DFT results

Crystal & Symmetry & System & Method & Remark & Result \\
\hline
Al(C$_2$H$_5$)$_2$I adsorbate on the Al/Sc-terminated Al$_3$Sc(111) facet & - & - & detailed balance with unit sticking on rev-vdW-DF2 & this method missed its lab check on binding energies; an adsorbate has partly split; some starts fell apart, so it may be short-lived & log10 of the thermal desorption rate constant k$_{des}$ in s⁻¹ at 300 °C 0.5 \\
bulk crystalline LaCl$_3$ & P63/m & etch reaction LaCl3(s) + 3 Hdmae(g) → La(dmae)3(g) + 3 HCl(g) (dmae = 2-dimethylaminoethoxide) & HSE06-D3(BJ)//r2SCAN+rVV10 & only r2SCAN+rVV10 has a lab check's verdict & overall energy of reaction per atom etched 4.21 eV \\